DFT results

Task: estimate the PBE result for ordered NbAs<sub>0.25</sub>P<sub>0.75</sub> (space group Cc) (Cc ordered phase, 38% dissimilar pairs).
Answer: E<sub>f</sub> -0.95 eV per atom

Task: estimate the PBEsol result for ordered Ga<sub>0.875</sub>Al<sub>0.125</sub>Bi (space group P-4m2).
Answer: E<sub>f</sub> 0.06 eV per atom

Q: What does PBE give for ordered Mg<sub>0.5</sub>Cd<sub>0.5</sub>Se<sub>0.25</sub>Te<sub>0.75</sub> (space group R3m)?
A: The E<sub>f</sub> is -0.71 eV per atom.

Q: What does PBE give for Zn<sub>2</sub>ScAl<sub>3</sub>O<sub>8</sub> (zinc scandium aluminum oxide) (space group Cm)?
A: The E<sub>f</sub> is -2.61 eV per atom.